Calculated properties

| crystal | symmetry | system | theory | remark | isotropic ¹⁴N hyperfine coupling a [MHz] | axial ¹⁴N hyperfine coupling b (A∥ = a + 2b) [MHz] | quadrupole coupling eQVzz/h of ¹⁴N [MHz] | net spin on the atom (in its Voronoi cell) [electrons] |
|---|---|---|---|---|---|---|---|---|
| β-silicon nitride | P63/m, No. 176 | interstitial H atom adjacent to a substitutional P impurity at the Si site (H_{i}–P_{Si}), charge -1, spin 1/2, about C1 symmetry, nucleus: N with 2 Si at 1.65 to 1.66 Å, 2.51 Å from the atom with the most spin | DD-PBE0 on HSE06 geometries | this charge is never the stable one | 29.6 | 4.36 | -1.24 | 0.096 |